Simulation summary

r2SCAN predicts that BeMg₃S₂Se₂ (space group #160) has a heat of formation of -1.39 eV per atom.
r2SCAN predicts that Zr₃TiP₂Se₄ (space group #6) (remark: doubtful: it includes the strain energy of another functional's geometry) has a heat of formation of -1.48 eV per atom.
r2SCAN+rVV10 gives GeSeTe (space group #12) a heat of formation of -0.06 eV per atom.
MS-B86bl predicts that Mg₃Cd₅S₈ (space group #160) (remark: doubtful: it includes the strain energy of another functional's geometry) has a heat of formation of -0.89 eV per atom.
r2SCAN gives ZrTiSi2O8 (space group C222) a heat of formation of -3.04 eV per atom.
PET-OMAD-S (machine-learned potential) gives In₂GaSb₃ (space group #119) a heat of formation of -0.08 eV per atom.
LDA gives In₂SiBi₂ (space group #12) (remark: doubtful: it includes the strain energy of another functional's geometry) a heat of formation of 0.22 eV per atom.
SevenNet-0 (machine-learned potential) gives ZrPd₂P₂ (space group #164) a heat of formation of -0.92 eV per atom.
r2SCAN predicts that Zn₃In₂Te₂ (space group #166) has a heat of formation of 0.05 eV per atom.
TM predicts that La₂Ag₂SbP (space group #187) (remark: doubtful: it includes the strain energy of another functional's geometry) has a heat of formation of -0.77 eV per atom.
AM05 predicts that Ga₂GeTe₄ (space group #12) (remark: doubtful: it includes the strain energy of another functional's geometry) has a heat of formation of -0.13 eV per atom.
r2SCAN predicts that KIn3F4 (space group Pm) has a heat of formation of -2.12 eV per atom.
MACE-MPA-0 (machine-learned potential) predicts that PbBeSnTe₃ (space group #44) has a heat of formation of -0.13 eV per atom.
AM05 gives BaCuInSn (space group #160) a heat of formation of -0.31 eV per atom.
MACE-MPA-0 (machine-learned potential) gives TiCr₅ (space group #12) a heat of formation of 0.04 eV per atom.
LDA gives CuSnBiTe (space group #160) a heat of formation of 0.13 eV per atom.
r2SCAN predicts that Pb2Sn2Te2SSe (space group Cm) has a heat of formation of -0.44 eV per atom.
rVV10 gives Zr₄Te₃Se (space group #107) a heat of formation of -0.88 eV per atom.
HSE06 gives Cs₂SeS₂ (space group #36) a heat of formation of -0.90 eV per atom.
HSE06 gives Pd2Mg3 (space group P-3m1) a heat of formation of -0.65 eV per atom.
PBEsol gives BaSrCd₂O₂S₂ (space group #156) a heat of formation of -1.73 eV per atom.
rVV10 predicts that SbAs3O2S4 (space group Cm) has a heat of formation of -0.52 eV per atom.
PBEsol predicts that TiPt₂Se₄Te₂ (space group #164) (remark: doubtful: it includes the strain energy of another functional's geometry) has a heat of formation of -0.62 eV per atom.
MACE-MPA-0 (machine-learned potential) gives Ag₂CuAsO₄ (space group #82) a heat of formation of -0.77 eV per atom.